DFT results

r2SCAN on r2SCAN+rVV10 geometries predicts that one CH4 molecule in hydrogenated amorphous silicon carbonitride (SiCN:H) with 21% H (modelled as Si46N32C26H28) (at one cell's bottleneck, in a ring of 7 Si, 5 C and 2 N atoms, centred 1.33 Å from the nearest atom of the undisturbed glass, closest contact H to H 1.50 Å) (remark: not checked against measurements; the glass is a bond-switching model; bonds of the glass change; for the intact gas, which may also react with the glass) has a barrier to permeation (highest point of the easiest path through the glass, relative to the free gas) of 5.24 eV and a barrier to diffusion (highest point of the easiest path through the glass, relative to the lowest site) of 5.31 eV. PBE0-D3(BJ) on r2SCAN+rVV10 geometries predicts that one He atom in TiO2 with an amorphous structure (at one supercell's bottleneck, ringed by 5 Ti and 5 O atoms and centred 1.63 Å from the nearest atom of the empty host, with a closest He–O contact of 2.17 Å) (remark: not checked against measurements; a learned potential made the glass; bonds of the glass change) has a barrier to permeation (highest point of the easiest path through the glass, relative to the free gas) of 0.92 eV and a barrier to diffusion (highest point of the easiest path through the glass, relative to the lowest site) of 0.90 eV. r2SCAN+rVV10 predicts that one H2 molecule in amorphous BN with sp² bonding (at one supercell's bottleneck, ringed by 7 B and 7 N atoms and centred 1.66 Å from the nearest atom of the empty host, with a closest H–N contact of 1.98 Å) (remark: not checked against measurements; the glass is a bond-switching model; bonds of the glass change; for the intact gas, which may also react with the glass) has a barrier to permeation (highest point of the easiest path through the glass, relative to the free gas) of 1.35 eV, a barrier to diffusion (highest point of the easiest path through the glass, relative to the lowest site) of 1.53 eV and a zero-point correction to the barrier to permeation of 0.16 eV. PBE0-D3(BJ) on r2SCAN+rVV10 geometries predicts that one HF molecule in organosilicate glass (SiCOH) with one methyl group to three Si (modelled as Si30C10O55H30) (at one cell's bottleneck, in a ring of 10 Si and 10 O atoms, centred 2.62 Å from the nearest atom of the undisturbed glass, closest contact H to H 2.14 Å) (remark: not checked against measurements; the glass is a bond-switching model) has a barrier to permeation (highest point of the easiest path through the glass, relative to the free gas) of -0.13 eV and a barrier to diffusion (highest point of the easiest path through the glass, relative to the lowest site) of 0.34 eV. r2SCAN+rVV10 predicts that one Kr atom in amorphous hydrogenated carbon (a-C:H) containing 36 at.% hydrogen (C96H54 model) (remark: not checked against measurements; the glass is a bond-switching model) has a barrier to permeation (highest point of the easiest path through the glass, relative to the free gas, median over 5 cells) of 2.85 eV, a barrier to permeation with zero-point energy (highest point of the easiest path through the glass, relative to the free gas, median over 5 cells) of 2.88 eV, a barrier to diffusion (highest point of the easiest path through the glass, relative to the lowest site, median over 5 cells) of 2.77 eV and a barrier to diffusion with zero-point energy (highest point of the easiest path through the glass, relative to the lowest site, median over 5 cells) of 2.78 eV. PBE0-D3(BJ) on r2SCAN+rVV10 geometries gives one NH3 molecule in FSG dielectric (SiOF) with [F] = 7 at.% (Si36F8O68) (remark: not checked against measurements; the glass is a bond-switching model; in some cells a lower path may be missing) a barrier to permeation (highest point of the easiest path through the glass, relative to the free gas, median over 5 cells) of 0.25 eV and a barrier to diffusion (highest point of the easiest path through the glass, relative to the lowest site, median over 5 cells) of 0.72 eV. r2SCAN on r2SCAN+rVV10 geometries predicts that one H2O molecule in densified amorphous SiO2 (remark: not checked against measurements; the glass is a bond-switching model; in some cells a lower path may be missing) has a barrier to permeation (highest point of the easiest path through the glass, relative to the free gas, median over 5 cells) of 0.90 eV and a barrier to diffusion (highest point of the easiest path through the glass, relative to the lowest site, median over 5 cells) of 1.14 eV. r2SCAN on r2SCAN+rVV10 geometries gives one Kr atom in phosphosilicate glass with one P to eight Si (modelled as Si32P4O74) (at one cell's bottleneck, centred 2.84 Å from the nearest atom of the undisturbed glass, closest contact Kr to O 3.00 Å) (remark: not checked against measurements; the glass is a bond-switching model; bonds of the glass change; the gas only turns or shifts at the saddle; counted from a lower form of the glass) a barrier to permeation (highest point of the easiest path through the glass, relative to the free gas) of 1.76 eV and a barrier to diffusion (highest point of the easiest path through the glass, relative to the lowest site) of 1.72 eV. r2SCAN on r2SCAN+rVV10 geometries predicts that one triplet O2 molecule in amorphous SiBCN containing 8 atomic percent hydrogen (modeled as Si28B24N54C8H10) (one cell's bottleneck, ring composition 5 Si, 4 B, 1 C, 8 N, center 1.67 Å from the nearest unperturbed host atom, shortest guest–host distance 1.85 Å (O–H)) (remark: not checked against measurements; the glass is a bond-switching model; the search can miss sites where the gas takes an electron or reacts; for the intact gas, which may also react with the glass; another electronic state may be lower) has a barrier to permeation (highest point of the easiest path through the glass, relative to the free gas) of 0.56 eV and a barrier to diffusion (highest point of the easiest path through the glass, relative to the lowest site) of 0.68 eV. rev-vdW-DF2 on r2SCAN+rVV10 geometries predicts that one HCl molecule in amorphous organosilica (SiCOH) with a quarter of its siloxane linkages replaced by Si-CH2-Si (represented by Si32C16O48H32) (single-cell bottleneck in a ring containing 10 silicon, 3 carbon and 7 oxygen atoms, center-to-nearest-atom distance 1.3 Å in the pristine glass, closest approach 1.71 Å between H and O) (remark: not checked against measurements; the glass is a bond-switching model; the top is approximate, as no saddle converged) has a barrier to permeation (highest point of the easiest path through the glass, relative to the free gas) of 1.21 eV and a barrier to diffusion (highest point of the easiest path through the glass, relative to the lowest site) of 1.71 eV. rev-vdW-DF2 on r2SCAN+rVV10 geometries predicts that one N2 molecule in a-SiCN:H (39 at.% H, Si36N22C28H54) (remark: not checked against measurements; the glass is a bond-switching model; in some cells the top is approximate, as no saddle converged, or a lower path may be missing) has a barrier to permeation (highest point of the easiest path through the glass, relative to the free gas, median over 5 cells) of 0.58 eV and a barrier to diffusion (highest point of the easiest path through the glass, relative to the lowest site, median over 5 cells) of 0.70 eV. r2SCAN+rVV10 gives one Kr atom in amorphous AlN (at one cell's bottleneck, in a ring of 6 Al and 6 N atoms, centred 1.61 Å from the nearest atom of the undisturbed glass, closest contact Kr to Al 2.47 Å) (remark: not checked against measurements; a learned potential made the glass; bonds of the glass change; a lower path may be missing) a barrier to permeation (highest point of the easiest path through the glass, relative to the free gas) of 9.19 eV, a barrier to diffusion (highest point of the easiest path through the glass, relative to the lowest site) of 5.96 eV and a zero-point correction to the barrier to permeation of 0.03 eV.